Simulation summary

Q: What does r2SCAN+U give for the (010) surface of NaCaMn₂(HPO₄)₂(PO₄) (No. 15) (top layer Na, then half a plane of H₄O₄ and 2 O, from the bulk band edges)?
A: The ionization potential is 5.7 eV.